Calculated properties

Calculations on the (001) surface of karrooite (MgTi2O5) (space group Cmcm) (10.1 Å film) with DFT (LDA) yield an ionization potential of 6.49 eV.